Compound & Space group & Case & Method & Result \\
\hline
Re2GaAlSi2 & P4mm & (110) surface & r2SCAN & work function 4.42 eV \\
NbSr2O4 & I4/mmm, #139 & - & r2SCAN+rVV10 & E_f -3.10 eV atom⁻¹ \\
Ga2Cu2Co & I4/mmm, #139 & - & r2SCAN & net magnetization 0.16 μ_B/atom \\
Mo7Si & Pm-3, #200 & - & r2SCAN & net magnetization 0.00 μ_B/atom \\
Nb2MgCu4Te8 & I-4m2, #119 & temperature: 300 & Boltzmann equation in r2SCAN & isotropic average of the lattice thermal conductivity tensor at 300 K (Boltzmann transport, r2SCAN meta-GGA) 2.68 W/(m K); lattice thermal conductivity along the least conductive direction at 300 K (BTE, r2SCAN) 1.39 W/(m K); lattice thermal conductivity anisotropy ratio κ_max/κ_min at 300 K (BTE, r2SCAN) 2.39; r2SCAN BTE mode-averaged phonon linewidth normalized by frequency at 300 K 1.67 %; ratio of coherence conductivity κc to total lattice thermal conductivity κL at 300 K (BTE with the r2SCAN functional) 2.14 % \\
SnGeTe2 & P6_3mc, #186 & - & r2SCAN & net magnetization 0.00 μ_B/atom \\
Pb2GeTa4O13 & P1, #1 & temperature: 300 & r2SCAN & κL,c(300 K) from DFT (r2SCAN) + phonon BTE 1.57 W/(m K) \\
Hf4AlC2 & Cmcm & - & r2SCAN & net magnetization 0.00 μ_B/atom \\